{"formula": "rutile GeO2", "sg": "P42/mnm", "case": "Mo on Ge's site, charge 0, spin 1, about D2h symmetry, nucleus: Ge with 6 O at 1.86 to 1.91 Å, 3.47 Å from the atom with the most spin, mean of 4 alike", "xc": "r²SCAN on HSE06 geometries", "nuclear quadrupole coupling constant CQ of ⁷³Ge [MHz]": 17.6, "spin-up minus spin-down electron count in the atom's Voronoi cell [electrons]": 0.007}